Calculated properties

compound  system  functional  E_vac − E_VBM [eV]  experimental value
6H-zinc(II) sulfide  (10-10) surface plane, 4.4 Å thin film  HSE06@PBE  5.66  ZnS (phase not stated): ionisation energy = 7.6 eV
Al4C2Si  film, in (11-20) orientation,, thickness ≈ 7 Å, indices referred to the ordered cell, Sn substituted for the outermost Si  r²SCAN  4.26  -